Calculated properties

Formula & Case & Functional & Remark & Diffusion activation energy E$_{D}$ [eV] \\
\hline
additional O atom in a-Ta$_{4}$N$_{5}$ & one supercell, highest-energy transition state of the easiest percolating path, with Ta atoms at 1.96, 1.96 and 2.07 Å, ZPE not included & PBEsol on rescaled r²SCAN geometries & not checked against measurements; a most stable site has a host atom moved to another place, and a lower one may have been missed; for H in metallic glasses such barriers are mostly above the measured ones; a learned potential made the glass & 3.36 \\
additional C atom in a-Ti$_{35}$Al$_{15}$N$_{50}$ & one cell, migration-limiting saddle on the easiest endless route, neighbours N 1.90 Å, Ti 1.94 Å, Ti 2.15 Å, Ti 2.19 Å, zero-point energy not included & RPBE on rescaled r²SCAN geometries & not checked against measurements; the glass itself settled at a site, which makes this unsure; for H in metallic glasses such barriers are mostly above the measured ones; a learned potential made the glass & 3.07 \\
an extra F atom in amorphous W64B20N16 & in one cell, at the highest saddle of the easiest endless path, with nearby atoms B 1.95, W 2.01, W 2.10 Å away, without zero-point energy & PBEsol on rescaled r²SCAN geometries & not checked against measurements; a site's energy may be too low, if the glass itself settled; a most stable site has a host atom moved to another place, and a lower one may have been missed; one hop may have a higher saddle; for H in metallic glasses such barriers are mostly above the measured ones; a learned potential made the glass & 3.80 \\